{"compound": "SrIrNiZn", "space_group": "R3m", "method": "r²SCAN", "density of states within about 0.4 eV of the Fermi energy [states/eV per atom]": 0.604}